Calculated properties

According to PBEsol on HSE06 geometries, Os at the Si position in beta-trisilicon tetranitride (charge +2, spin 1, about Cs symmetry, nucleus: Os with 4 N at 1.81 to 1.89 Å, part of the defect and with the most spin) (remark: transition-metal guests' couplings missed their lab check; the ground state is unsure; the orbital term is left out, and may be large; the isotropic part lacks core polarization) has an axial ¹⁸⁹Os hyperfine coupling b (A∥ = a + 2b) of -19.3 MHz.